Calculated properties

When an O atom (bonded to 1 In and 2 Ga; 3.83 Å from the defect) at interstitial H (charge -1; as H on metal; nearest metals In at 1.8 Å, In at 2.9 Å, Zn at 3.3 Å, In at 3.4 Å and Zn at 3.5 Å) in low-density non-crystalline InGaZnO₄ (mass density 5.24 g/cm³) is calculated with r²SCAN (remark: not checked against measurements; a learned potential made the glass; usually not the lowest form at this charge; without the cell's charged background, about 0.2 eV higher per unit of positive charge; with the core hole its sign may differ), the initial-state ΔBE(O 1s) vs. the O mean in the defect-free film is -0.39 eV and the initial-state O 1s core-level binding energy shift relative to the same atom in the defect-free structure is 0.00 eV.

We ran r²SCAN on an O atom (bonded to 1 In, 1 Ga and 2 Zn; 3.61 Å from the defect) at interstitial H (charge -1; as H on metal; nearest metals Zn at 1.6 Å, Zn at 1.7 Å, Zn at 2.9 Å, Ga at 3.2 Å and In at 3.5 Å) in a-InGaZnO (In:Ga:Zn = 1:1:4) (remark: not checked against measurements; a learned potential made the glass; usually not the lowest form at this charge; includes a lasting rearrangement of the glass; without the cell's charged background, about 0.2 eV higher per unit of positive charge; with the core hole its sign may differ) and found that its initial-state ΔBE(O 1s) vs. the O mean in the defect-free film is -0.08 eV and its initial-state O 1s core-level binding energy shift relative to the same atom in the defect-free structure is 0.09 eV.

When an O atom (bonded to 3 Ga; 3.85 Å from the defect) at an O vacancy (charge 0; the missing O was bonded to 3 Ga; nearest metals Ga at 1.7 Å, Ga at 1.9 Å, Ga at 3.1 Å, Ga at 3.2 Å and Ga at 3.7 Å) in amorphous Ga₂O₃ is calculated with r²SCAN (remark: not checked against measurements; a learned potential made the glass; includes a lasting rearrangement of the glass; with the core hole its sign may differ), the initial-state ΔBE(O 1s) vs. the O mean in the defect-free film is 0.65 eV and the initial-state O 1s core-level binding energy shift relative to the same atom in the defect-free structure is 0.09 eV.

When an O atom (bonded to 4 Zn; 3.28 Å from the defect) at an O vacancy (charge +2; the missing O was bonded to 4 Zn; nearest metals Zn at 2.4 Å, Zn at 2.5 Å, Zn at 2.6 Å, Zn at 2.6 Å and Zn at 3.3 Å) in amorphous In-Zn-O with In:Zn = 1:3 is calculated with r²SCAN (remark: not checked against measurements; a learned potential made the glass; includes a lasting rearrangement of the glass; without the cell's charged background, about 0.2 eV higher per unit of positive charge; with the core hole its sign may differ), the initial-state ΔBE(O 1s) vs. the O mean in the defect-free film is 0.21 eV and the initial-state O 1s core-level binding energy shift relative to the same atom in the defect-free structure is 0.02 eV.

When an O atom (bonded to 3 In and 1 Ga; 3.43 Å from the defect) at an O vacancy (charge +2; the missing O was bonded to 1 In and 2 Ga; nearest metals Ga at 2.6 Å, In at 2.7 Å, Ga at 2.8 Å, Zn at 3.3 Å and Ga at 3.3 Å) in amorphous In-Ga-Zn oxide (In:Ga:Zn = 2:1:2) is calculated with r²SCAN (remark: not checked against measurements; a learned potential made the glass; without the cell's charged background, about 0.2 eV higher per unit of positive charge; with the core hole its sign may differ), the initial-state ΔBE(O 1s) vs. the O mean in the defect-free film is 0.16 eV and the initial-state O 1s core-level binding energy shift relative to the same atom in the defect-free structure is -0.15 eV.

We ran r²SCAN on an O atom (bonded to 4 In; 3.92 Å from the defect) at an O vacancy holding one H (charge +1; as H on metal; the missing O was bonded to 2 In and 1 Ga; nearest metals In at 2.0 Å, In at 2.1 Å, Ga at 2.8 Å, In at 3.1 Å and Ga at 3.2 Å) in amorphous In-Ga-O with In:Ga = 2:1 (remark: not checked against measurements; a learned potential made the glass; includes a lasting rearrangement of the glass; without the cell's charged background, about 0.2 eV higher per unit of positive charge; with the core hole its sign may differ) and found that its initial-state ΔBE(O 1s) vs. the O mean in the defect-free film is -0.15 eV and its initial-state O 1s core-level binding energy shift relative to the same atom in the defect-free structure is 0.04 eV.

We ran r²SCAN on an O atom (bonded to 1 In, 1 Ga and 2 Zn; to 1 In, 1 Ga and 1 Zn without the defect; 3.31 Å from the defect) at an O vacancy (charge 0; the missing O was bonded to 2 Ga and 1 Zn; nearest metals Ga at 1.6 Å, Ga at 1.6 Å, Zn at 2.4 Å, Zn at 3.2 Å and Zn at 3.6 Å) in amorphous In-Ga-Zn oxide (In:Ga:Zn = 1:1:2) (remark: not checked against measurements; a learned potential made the glass; with the core hole its sign may differ) and found that its initial-state ΔBE(O 1s) vs. the O mean in the defect-free film is 0.10 eV and its initial-state O 1s core-level binding energy shift relative to the same atom in the defect-free structure is 0.32 eV.